{"formula": "HfO₂(1̄11) (monoclinic, hydroxylated, 2.3 terminal OH + 2.3 bridging OH + 2.3 H₂O per nm²)", "case": "C atom (in C5HF6O2; bonded to H and 2 C) of reacted hexafluoroacetylacetone (enol) (split into C5HF6O2 (on Hf) and H (on O)), coverage 0.76 per nm²", "xc": "r2SCAN on r2SCAN+rVV10 geometries", "remark": "other products may be lower", "C Bader charge (ground state) [e]": 0.06, "atoms-in-molecules (AIM) charge on C with the core vacancy present and its charge counted [e]": -1.22, "core-hole-induced increase in the adsorbate's Bader electron count (overestimates CT)": 0.13}
{"formula": "near-interface dangling-bond defect on a C atom bonded to three Si atoms, in SiO₂ on the polar (0001)/(000-1) surfaces of 4H-SiC", "case": "0.8 Å into the 4H-SiC from interface 2, the C face, (000-1), of 4H-SiC against SiO2, total charge +1, reaction: among the atoms of C-H + H in a bond of the channel, a step that breaks C-H and Si-H and forms C-H and C-Si", "xc": "HISS", "remark": "one path at one site in one model; a more direct path may be much lower; the same calculation in HSE06 missed its lab check", "transition-state energy relative to the neutral dangling bond, gas-phase H₂ and a hole at the 4H-SiC valence-band maximum [eV]": -1.28}
{"formula": "Nd-substituted Pbca ZrO₂ (antipolar orthorhombic), Nd/(all cations) = 6.25%, compensating O vacancy site fraction = 1.56%", "case": "clamped to the polar phase's (111) plane at 0% biaxial strain, in its own lowest orientation, one quasi-random Zr30Nd2O63 cell", "xc": "PBEsol", "remark": "not checked against measurements", "shortest pseudocubic lattice parameter [Å]": 5.052, "intermediate pseudocubic lattice parameter [Å]": 5.107, "longest cell edge in the pseudocubic setting [Å]": 5.270}
{"formula": "borophosphosilicate glass (Si₂₈B₆P₄O₇₅, B:P:Si = 3:2:14)", "case": "reaction B-O + CH3OH → B-OCH3 + H-O of one molecule with one B-O bond, at one 1.35 Å bond picked for a low product, with the attacked B bonded to 3 O, and the leaving O to 1 B and 1 Si at an angle of 155° to the bond, with the molecule beside it, before it reacts", "xc": "r2SCAN+rVV10", "remark": "the glass is a bond-switching model", "Bader charge on B at the site of attack [e]": 2.46, "q_Bader(leaving O) [e]": -1.63, "Bader charge of the molecule-derived O [e]": -1.32, "net atomic charge of the transferred H from Bader analysis [e]": 0.69}
{"formula": "Ga₂O₃ in the amorphous state", "case": "reaction Ga-O + H2 → Ga-H + H-O of one molecule with one Ga-O bond, at one 1.79 Å bond picked for a low transition state, with the attacked Ga bonded to 4 O, and the leaving O to 2 Ga at an angle of 103° to the bond", "xc": "rev-vdW-DF2 on r2SCAN+rVV10 geometries", "remark": "the same calculation in r2SCAN+rVV10 missed its lab check on reaction energies; a learned potential made the glass; other bonds change too; the search is unsure in glasses with a metal; reducing the cations instead may be far more favourable; includes a lasting rearrangement of the glass", "overall reaction energy from the free gas molecule and guest-free glass to the product (negative if downhill) [eV]": -0.28}
{"formula": "aqueous cleavage of the Si-Si bond of SiHF-Si on an edge of a ten-atom cage cut from silicon and capped with H, as on a (100) face (a cluster model of silicon) by acid hydrolysis with H3O⁺", "case": "3 further explicit waters, etchant at 1 mol/L, an alternative to the lowest path found, direct path with no adduct", "xc": "PBE0-D3(BJ)/SMD//B3LYP-D4", "remark": "this method missed its lab check; probably too high, as the hydronium must stay beside the bond", "effective activation Gibbs energy at 25 °C (maximum rise above the lowest preceding minimum, reactants included) [kJ/mol]": 148.7}
{"formula": "the reaction Ru(acac)2(CO)2(g) → Ru(s) + 6 CH2CO(g) + H2(g)", "case": "acac: acetylacetonate", "xc": "r2SCAN+rVV10//rev-vdW-DF2", "remark": "this method missed its lab check, putting depositions too far uphill", "ΔE_rxn (electronic) [eV]": 9.54, "reaction Gibbs energy at 200 °C with all gaseous species at partial pressures of 1 bar [eV]": 3.98, "reaction Gibbs energy at 300 °C with all gaseous species at partial pressures of 1 bar [eV]": 2.99, "reaction Gibbs energy at 400 °C with all gaseous species at partial pressures of 1 bar [eV]": 2.01}
{"formula": "tetragonal WNi₄", "sg": "I4/m, #87", "case": "(100) top surface, current in that plane and perpendicular to [001], single crystal with fully diffuse surfaces", "xc": "r2SCAN + a Boltzmann size-effect model", "remark": "not checked against measurements; its bulk resistivity comes from a calculation that missed its lab check", "film resistivity ρ at t = 5 nm, T = 295 K [μΩ-cm]": 45.3, "film resistivity ρ at t = 10 nm, T = 295 K [μΩ-cm]": 38.8, "film resistivity ρ at t = 20 nm, T = 295 K [μΩ-cm]": 35.6}
{"formula": "gaseous SiH2(OH2)", "case": "name: aquadihydridosilicon", "xc": "binary-encounter-Bethe (BEB) theory on G0W0 levels//ωB97X-D3(BJ)", "remark": "not checked against measurements", "energy of the electron-impact ionisation cross-section maximum [eV]": 59}
{"formula": "cubic HfC", "sg": "Fm3̄m, #225", "case": "Zn atom occupying a Hf lattice site (Zn_Hf)", "xc": "r²SCAN", "remark": "not checked against measurements", "dissolution energy of Zn with elemental bulk Zn and Hf as reference states [eV]": 6.66}
{"formula": "S-substituted 3C-SiC (F-43m) at a doping level of 1.5×10²¹ atoms/cm³ (3.12% of C lattice positions)", "case": "periodic array of neutral dopants, at the undoped r2SCAN lattice", "xc": "r²SCAN", "remark": "the same calculation in HSE06 missed its lab check", "relative shift in the optical (conductivity) effective mass caused by the spin–orbit interaction (undoped host, rigid-band model, matched electron concentration) [%]": 0.0}
{"formula": "the 180° domain wall on (010) in polar orthorhombic (Pca21) ZrO2", "case": "with the tetragonal pattern reversed and the polar layers in register, which is locally Pbca, at +2% biaxial strain across the polar axis", "xc": "LDA on r2SCAN+rVV10 geometries", "remark": "not checked against measurements", "DW energy [mJ/m²]": 4.1}
{"formula": "Mo(PF₃)₆* → Mo(PF₃)₅* + PF₃* on Si-terminated Mo₅Si₃(110)", "xc": "harmonic transition-state theory on RPBE//rev-vdW-DF2", "log10 kb (s⁻¹ per site, unit coverages) at 300 °C": 4.5, "log10 of the reaction probability per incident gas molecule at 300 °C": -21.0}
{"formula": "post-reactive complex for PtCl₂(CO)₂ + Al(C₂H₅)₃ → Pt(C₂H₅)Cl(CO)₂ + Al(C₂H₅)₂Cl (ligand exchange, gas phase)", "case": "singlet", "xc": "PBE0-D3(BJ)//ωB97X-D3(BJ)", "remark": "not checked against measurements", "ΔH_298 with respect to the isolated reactants [kJ/mol]": -199.0}
{"formula": "tetragonal HfSiO₄", "sg": "I4₁/amd, #141", "case": "Mn atom occupying a Si lattice site (Mn_Si)", "xc": "DD-RSH-CAM", "remark": "less sure for a partly filled d or f shell; this method missed its lab check", "(+/0) level relative to the valence band maximum [eV]": 1.79, "(+/0) level's depth below the conduction band minimum [eV]": 7.10, "(0/-) level relative to the valence band maximum [eV]": 3.18, "(0/-) level's depth below the conduction band minimum [eV]": 5.71, "(-/2-) level relative to the valence band maximum [eV]": 5.11, "(-/2-) level's depth below the conduction band minimum [eV]": 3.78}
{"formula": "one N2 molecule on free-standing graphene with a divacancy whose 4 rim atoms are replaced by N", "case": "at the transition state for passing through", "xc": "r2SCAN+rVV10", "remark": "the gas bonds to the opening on its way, and may stay there; the molecule splits and forms again on the way", "harmonic wavenumber ν̃ of the highest-frequency guest mode (rigid membrane) [cm^-1]": 970, "2nd highest guest harmonic frequency in the rigid-sheet approximation [cm^-1]": 895, "3rd highest harmonic vibrational frequency of the guest (sheet fixed) [cm^-1]": 612, "ω_harm of the guest (frozen membrane, 4th highest mode) [cm^-1]": 488, "ω_harm of the guest (frozen membrane, 5th highest mode) [cm^-1]": 348, "imaginary frequency νi of the reaction-coordinate mode (fixed membrane) [cm^-1]": 321}
{"formula": "amorphous In-Ga mixed oxide with a molar In-to-Ga ratio of 1:1", "case": "O atom (bonded to 1 In and 2 Ga at 1.83 to 2.11 Å), defect-free, quenched sample 6", "xc": "LAK on r2SCAN geometries", "remark": "such values missed their lab check; a learned potential made the glass", "¹⁷O C_Q [MHz]": 5.06}
{"formula": "MoBr₄(ads) on Si-precovered Mo(110) with an Si areal density of 10.7 × 10^14 cm⁻²", "case": "1.12 nm² cell", "xc": "rev-vdW-DF2", "smallest bond length between Mo of the adsorbate and Si of the surface [Å]": 2.50, "minimum Mo(ads)-Mo(surf) bond distance [Å]": 3.43, "smallest bond length between Br of the adsorbate and Si of the surface [Å]": 2.42, "longest intra-adsorbate Mo-Br bond length [Å]": 2.89}
{"formula": "AlN", "case": "Mg atom occupying an Al lattice site neighboring a Mg atom occupying an Al lattice site (Mg_Al–Mg_Al), in its lowest form at each charge", "xc": "HSE06", "remark": "not checked against measurements", "(0/-) level relative to the valence band maximum [eV]": 0.49, "pressure coefficient of ε(0/-1) − EV [meV/GPa]": -3, "d(EC − ET)/dp, 0/-1 level [meV/GPa]": 47}
{"formula": "clean (110)-oriented GaAs surface", "case": "O atom (bonded to H and C, and to Ga of the surface) of intact adsorbed iPrOH, coverage 0.74 per nm²", "xc": "PBEsol ΔSCF on r2SCAN+rVV10 geometries", "remark": "not checked against measurements", "O 1s XPS binding-energy shift w.r.t. O bonded to H and C in gas-phase (CH3)2CHOH [eV]": -0.37}
{"formula": "adlayer of Al(CH₃) on the Al-terminated (100) surface of NiAl", "case": "1.0 nm² cell", "xc": "rev-vdW-DF2", "remark": "at best metastable in rev-vdW-DF2; a forced packing, past saturation", "surface work function at 11.0 adsorbates/nm² [eV]": 4.09, "average Bader charge per adsorbate at a coverage of 11.0 nm⁻² [e]": -0.04}
{"formula": "zinc-blende CdTe", "sg": "F-43m", "case": "Br on Te's site next to a vacancy of Cd, charge -1, atom: Cd with 3 Te at 2.82 Å and 1 Br at 2.84 Å, 2.8 Å from the defect", "xc": "r2SCAN ΔSCF", "remark": "such values missed their lab check, which had only other elements", "ΔEB(Cd 3d) relative to the perfect crystal [eV]": 0.05, "initial-state term of ΔEB(Cd 3d) (defective minus perfect crystal) [eV]": -0.05, "screening contribution to the Cd 3d binding-energy shift with respect to the pristine crystal [eV]": 0.10}
{"formula": "zinc blende GaN with Mg on 6.25% of the cation sites and W on 2.08% of the cation sites", "case": "stress-free, one quasi-random Ga44Mg3WN48 cell", "xc": "r2SCAN+rVV10", "ECN of N": 3.9, "average length of bonds to N [Å]": 1.948}
{"formula": "stepped Rh(100) surface with a single Zr adatom at a close-packed step", "xc": "PBEsol", "distance to the nearest Rh atom at the step's foot [Å]": 2.54, "Bader charge at the foot of the step [e]": 1.40, "magnitude of the Hirshfeld spin moment at the step's foot [μB]": 0.00}
{"formula": "clean Si(001)-(2×1) surface", "case": "reaction SiH2Cl2(g) → SiHCl2* + H* (dissociative adsorption) at the two atoms of one dimer (bare Si and bare Si), 2.36 nm² cell", "xc": "HSE06-D3(BJ)//r2SCAN+rVV10", "remark": "not checked against measurements", "adsorption energy of the reactant before it reacts (negative values mean binding) [eV]": -0.68}
{"formula": "Co(tmeda)Cl2 adsorbed on Co/Si-terminated CoSi(100) precovered with 20.5 Co per nm²", "case": "1.56 nm² cell, tmeda: tetramethylethylenediamine", "xc": "RPBE//rev-vdW-DF2", "remark": "the same calculation in rev-vdW-DF2 missed its lab check on clean surfaces; may include the slab's own magnetism; an adsorbed state may be short-lived; it may split as it lands", "energy of adsorption (negative = exothermic) [eV]": -1.09}
{"formula": "polar orthorhombic (Pca21) ZrO₂ with Ca on 6.25% of the cation sites and Nb on 12.5% of the cation sites", "case": "stress-free, one quasi-random Zr26Nb4Ca2O64 cell, uniform polarization reversal through the tetragonal structure", "xc": "PBEsol", "remark": "the same calculation in r2SCAN+rVV10 missed its lab check; real films switch at far lower fields", "intrinsic coercive field for forward switching, from the steepest slope of the energy path [MV/cm]": 9.4, "Ec,int from the path's maximum slope, backward direction [MV/cm]": 8.7}
{"formula": "bixbyite In₂O₃", "sg": "Ia3̄, #206", "case": "missing In atom neighboring a Hf atom occupying an In lattice site (V_In–Hf_In), charge -1, spin 1/2, on the In site with 6 O at a mean 2.18 Å and the In site with 6 O at a mean 2.19 Å, about C1 symmetry, nucleus: In with 6 O at 2.10 to 2.27 Å, 2.22 Å from the atom with the most spin", "xc": "DD-PBE0 on HSE06 geometries", "remark": "this charge is never the stable one; the isotropic part lacks core polarization", "indium-115 isotropic HFC constant [MHz]": -71.5, "anisotropic ¹¹⁵In hyperfine interaction constant b (A∥ = a + 2b) [MHz]": -2.55}
{"formula": "gas-phase protolysis Ru(Me-amd)2(CO)2 + (CH3)2NNH2 → Ru(CH3N(CH3)NH)(Me-amd)(CO)2 + HMe-amd", "case": "HMe-amd: N,N'-dimethylacetamidine, Me-amd: N,N'-dimethylacetamidinate", "xc": "ωB97X-D3(BJ)", "S(TS) − S(separated reactants) at 298 K and 1 bar on the singlet spin surface [J/(mol K)]": -220.9, "ZPVE term in the enthalpy barrier for the singlet channel with respect to infinitely separated reactants [kJ/mol]": -1.9}
{"formula": "single tungsten adatom on Al(111) whose surface layer is a quarter Sn", "xc": "r2SCAN+rVV10", "remark": "not checked against measurements; a lower route may have been missed; the adatom is metastable, as it's lower once it enters or rearranges the surface; it may sink or react before it hops; the adatom is partly embedded, or the surface buckles under it; the added element's arrangement is assumed", "activation energy for adatom hopping along the easiest direction [eV]": 1.534, "adatom–surface atom exchange barrier, Eex [eV]": 0.484}
{"formula": "reaction Ir(hfac)(CO)₂* → Ir(CF₃C(O)CC(CF₃)O)(CO)₂* + H* on Ir(211) precovered with 5.5 CH₃ per nm²", "case": "1.82 nm² cell, hfac: hexafluoroacetylacetonate", "xc": "RPBE//rev-vdW-DF2", "remark": "the reactant is unbound in this method, so this means little", "activation energy (Ea) relative to the adsorbed reactant state [eV]": 0.48}
{"formula": "first intermediate in the aqueous cleavage of the Si-O bond of Si(OH)2F-OH by F⁻ with NH4⁺", "case": "3 further explicit waters, etchant at 1 mol/L, its parts already together, associative path; at this point: adduct", "xc": "ωB97M-V/SMD//B3LYP-D4", "Si-O WBO (bond to leaving group)": 0.67, "IAO partial charge of the central Si [e]": 1.95, "IAO charge on the leaving O [e]": -0.89}